Sr4CdTl3 (I4/mmm, tetragonal) / DFT (r2SCAN) / mean Bader basin volume (Sr) 22.1 Å³ / mean Bader basin volume (Cd) 41.3 Å³ / mean Bader basin volume (Tl) 45.8 Å³
C14H9CuNO5 (P21) / r²SCAN+rVV10 / mean Bader basin volume (N) 11.4 Å³ / mean Bader basin volume (H) 5.8 Å³ / mean Bader basin volume (Cu) 11.1 Å³ / mean Bader basin volume (C) 9.2 Å³ / mean Bader basin volume (O) 15.4 Å³